First-principles data

| formula | system | method | distance between the closest pair of chromium and iodine atoms [Å] | iodine–chromium–iodine angle [degrees] |
|---|---|---|---|---|
| gaseous CrI2⁺ | sextet, rearranged, cation of: chromium diiodide | ωB97X-D3(BJ) | 2.549 | 72 |